DFT results

Crystal; Space group; Theory; Remark; Mixing energy relative to BaCaAu2Bi2 and BaCaAg2Bi2 in the P-3m1 structure [meV/atom]
Bi4AuAg3Ca2Ba2; Cm; DFT-r2SCAN; doubtful: it includes the strain energy of another functional's geometry; -2.209